Calculated properties

MgP2 in Pna2_1, orthorhombic, neutral vacant phosphorus site (site 2 of 2), supercell of 48 atoms | N12 (remark: doubtful) | calculated widest gap in the density of states around EF: 0.664 eV
Zn6S3SeTe2 in Cm, monoclinic, neutral vacant sulfur site (site 1 of 3), supercell of 24 atoms | hybrid DFT (HSE06) | calculated widest gap in the density of states around EF: 1.958 eV | calculated occupied-unoccupied gap: 1.958 eV